According to LDA, rutile GeO2 (P42/mnm) (+1% biaxial strain in the (110) plane) has a strain energy per atom of 3.678 meV atom⁻¹ and a half-trace of the in-plane stress tensor (compression negative) of 6.110 GPa.